Simulation summary

alpha-Al2O3, iron at an interstitial site (Fe_i), charge -1, spin 1/2, about C1 symmetry, nucleus: Al with 6 O at 1.73 to 2.02 Å, 4.49 Å from the atom with the most spin / DD-PBE0 on HSE06 geometries (remark: this charge is never the stable one; the isotropic part lacks core polarization) / ²⁷Al Fermi contact coupling A_iso -22.0 MHz / ²⁷Al dipolar hyperfine coupling b (A_∥ = a_iso + 2b) -0.75 MHz
wurtzite AlN (P63mc), As on Al's site, charge -3, spin 1/2, about C1 symmetry, nucleus: Al with 4 N at 1.86 to 1.90 Å, 4.8 Å from the atom with the most spin / PBEsol on HSE06 geometries (remark: this charge is never the stable one; the isotropic part lacks core polarization) / ²⁷Al Fermi contact coupling A_iso 18.5 MHz / ²⁷Al dipolar hyperfine coupling b (A_∥ = a_iso + 2b) 1.48 MHz